{"formula": "Ni6Ga8Al", "sg": "R-3", "case": "(0001) surface, 9.7 Å film", "xc": "DFT-r2SCAN", "mean nearest-neighbor separation [Å]": 2.400, "height difference between the highest and lowest nuclei in the film [Å]": 8.134, "shortest interatomic distance [Å]": 2.395}
{"formula": "Co2CrGa", "sg": "P4/mmm", "case": "neutral Co vacancy defect (Vac(Co)), 32-atom host supercell, chemical potentials taken from the elemental phases", "xc": "DFT-r2SCAN", "energy of formation [eV]": 1.43}
{"formula": "YbAu2", "sg": "I4/mmm", "case": "(110) surface, 7.8 Å film", "xc": "r2SCAN+D4", "workfunction [eV]": 3.49}
{"formula": "AsGa7InP7", "sg": "Pm", "case": "middle impurity pair", "xc": "DFT-HSE06", "lattice parameter along the a axis [Å]": 7.848, "b-axis length [Å]": 7.851, "unit-cell parameter c [Å]": 11.08, "shortest As–As distance [Å]": 5.489}
{"formula": "L12 FePd3", "xc": "HISS", "remark": "doubtful: the cells may be in different spin or electronic states, so their differences needn't come from the stated change", "average DOS within approximately ±0.4 eV of the Fermi level [states/eV per atom]": 0.331, "spin polarization around the Fermi energy [%]": -42.47, "largest single-site spin moment (m_max) [Bohr magnetons]": 3.919, "lab value": "ordered moment 2.86 μB (for Fe, ordered alloy, neutron diffraction)"}
{"formula": "Ge2TeS2", "sg": "Cc", "case": "neutral Te vacancy, 30-atom cell, from the pure elements", "xc": "DFT-r2SCAN", "energy of formation [eV]": 0.90}
{"formula": "Ag2LaO5Pr", "sg": "Cm", "xc": "DFT-PBEsol", "mean separation ⟨d⟩ between lanthanum and its 8 closest neighbors [Å]": 2.556, "mean separation ⟨d⟩ between praseodymium and its 8 closest neighbors [Å]": 2.479}
{"formula": "KMnTe2(1 0 0) surface", "sg": "I-4m2", "case": "8.5 Å thick film", "xc": "DFT-HSE06", "calculated electronic band gap [eV]": 0.00}